Computed values

crystal, space group, functional, remark, result, experimental value
intermetallic Ca3MgAl16, Pm, PBEsol, -, density 2.402 g/cm³; mean distance to the nearest neighbour 2.736 Å; lattice constant a 6.857 Å; lattice constant b 5.740 Å; lattice constant c 10.61 Å; β of the conventional cell 107.4 °, -
SnMn2SeS2, C2/m, PBEsol, not the ground state, density 5.912 g/cm³; mean distance to the nearest neighbour 2.370 Å; lattice constant a 11.59 Å; lattice constant b 6.600 Å; lattice constant c 5.461 Å; β of the conventional cell 90.81 °, -
BS, Fmm2, r2SCAN+rVV10, -, density 2.570 g/cm³; mean distance to the nearest neighbour 1.834 Å; lattice constant a 3.035 Å; lattice constant b 13.91 Å; lattice constant c 5.250 Å; mean distance from the S site to its 3 nearest neighbours 1.944 Å, -
Hf2MnIr2NiAl2, P-4m2, PBEsol, -, density 12.97 g/cm³; mean distance to the nearest neighbour 2.655 Å; lattice constant a 4.344 Å; lattice constant c 6.166 Å; mean distance from the Hf site to its 8 nearest neighbours 2.664 Å, -
intermetallic Zr2Al3Ni, R-3m, r2SCAN, -, density 5.387 g/cm³; mean distance to the nearest neighbour 2.703 Å; lattice constant a 5.270 Å; lattice constant c 12.38 Å; mean distance from the Al site to its 6 nearest neighbours 2.611 Å, -
Cs2Cd2SbBi, P4mm, r2SCAN, -, density 5.949 g/cm³; mean distance to the nearest neighbour 3.290 Å; lattice constant a 5.038 Å; lattice constant c 9.034 Å; mean distance from the Sb site to its 4 nearest neighbours 3.007 Å, -
NbMoS4, P2/m, r2SCAN+D3(BJ), -, density 4.678 g/cm³; mean distance to the nearest neighbour 2.434 Å; lattice constant a 5.673 Å; lattice constant b 3.281 Å; lattice constant c 6.355 Å; β of the conventional cell 107.9 °, -
In3Ga2BP6, P3m1, r2SCAN, -, density 4.371 g/cm³; mean distance to the nearest neighbour 2.326 Å; lattice constant a 3.921 Å; lattice constant c 19.42 Å; mean distance from the P site to its first shell of neighbours 2.405 Å, -
AgMn2SbTe4, I-42m, r2SCAN, not the ground state, density 5.133 g/cm³; mean distance to the nearest neighbour 2.784 Å; lattice constant a 6.509 Å; lattice constant c 12.98 Å; mean distance from the Mn site to its 4 nearest neighbours 2.748 Å, -
Sr2BiI, R-3m, HSE06, -, density 5.113 g/cm³; mean distance to the nearest neighbour 3.386 Å; lattice constant a 4.922 Å; lattice constant c 23.74 Å; mean distance from the Bi site to its 6 nearest neighbours 3.302 Å, -
intermetallic Ta5Pd, C2/m, r2SCAN, -, density 16.00 g/cm³; mean distance to the nearest neighbour 2.817 Å; lattice constant a 10.34 Å; lattice constant b 3.350 Å; lattice constant c 6.397 Å; β of the conventional cell 108.7 °, -
manganese magnesium germanide (MnMgGe), I4mm, r2SCAN, -, density 4.981 g/cm³; mean distance to the nearest neighbour 2.653 Å; lattice constant a 3.290 Å; lattice constant c 9.354 Å; mean distance from the Mg site to its 10 nearest neighbours 2.930 Å, -
intermetallic SrPd2Pb2, P4/nmm, r2SCAN, -, density 9.458 g/cm³; mean distance to the nearest neighbour 2.903 Å; lattice constant a 4.780 Å; lattice constant c 10.99 Å; mean distance from the Pb site to its first shell of neighbours 2.760 Å, -
intermetallic Sc4PdAg2Ga, R-3m, r2SCAN, -, density 6.210 g/cm³; mean distance to the nearest neighbour 2.891 Å; lattice constant a 4.762 Å; lattice constant c 23.35 Å; mean distance from the Ag site to its 14 nearest neighbours 3.111 Å, -
zinc indium gallium selenide (Zn3InGaSe6), R3, r2SCAN, -, density 5.202 g/cm³; mean distance to the nearest neighbour 2.434 Å; lattice constant a 6.938 Å; lattice constant c 19.63 Å; mean distance from the Ga site to its 4 nearest neighbours 2.429 Å, -
YV2Co2, I4/mmm, PBEsol, -, density 6.797 g/cm³; mean distance to the nearest neighbour 2.461 Å; lattice constant a 3.991 Å; lattice constant c 9.470 Å; mean distance from the V site to its 4 nearest neighbours 2.309 Å, -
HfSi3Se8, C2/m, r2SCAN, -, density 5.650 g/cm³; mean distance to the nearest neighbour 2.448 Å; lattice constant a 12.45 Å; lattice constant b 7.305 Å; lattice constant c 5.782 Å; β of the conventional cell 90.85 °, -
HgCd2S2Te, P3m1, r2SCAN, -, density 5.956 g/cm³; mean distance to the nearest neighbour 2.598 Å; lattice constant a 4.325 Å; lattice constant c 21.25 Å; mean distance from the Cd site to its 4 nearest neighbours 2.637 Å, -
Sc3O4At, P4/mmm, HSE06, -, density 5.423 g/cm³; mean distance to the nearest neighbour 2.247 Å; lattice constant a 3.737 Å; lattice constant c 8.966 Å; mean distance from the Sc site to its first shell of neighbours 2.144 Å, -
mercury lead selenide (HgPbSe2), P-4m2, HSE06, -, density 6.789 g/cm³; mean distance to the nearest neighbour 2.765 Å; lattice constant a 4.570 Å; lattice constant c 6.626 Å; mean distance from the Se site to its 4 nearest neighbours 2.828 Å, -
intermetallic Fe3Au5, Cmmm, r2SCAN, -, density 15.10 g/cm³; mean distance to the nearest neighbour 2.755 Å; lattice constant a 8.092 Å; lattice constant b 8.152 Å; lattice constant c 3.841 Å; mean distance from the Fe site to its 12 nearest neighbours 2.804 Å, -
Ti3Ni2Cu2Al, Pmm2, PBEsol, -, density 6.491 g/cm³; mean distance to the nearest neighbour 2.465 Å; lattice constant a 4.249 Å; lattice constant b 4.277 Å; lattice constant c 5.842 Å; mean distance from the Ni site to its 14 nearest neighbours 2.720 Å, -
intermetallic Nb2RhCu3Al2, P3m1, r2SCAN, -, density 7.591 g/cm³; mean distance to the nearest neighbour 2.522 Å; lattice constant a 4.133 Å; lattice constant c 7.885 Å; mean distance from the Nb site to its 14 nearest neighbours 2.868 Å, -
InN, P42/mnm, r2SCAN, -, density 6.540 g/cm³; mean distance to the nearest neighbour 2.135 Å; lattice constant a 6.069 Å; lattice constant c 3.552 Å; mean distance from the In site to its 4 nearest neighbours 2.166 Å, "InN (wurtzite, P63mc): density = 6.88 g/cm³ (300 K)"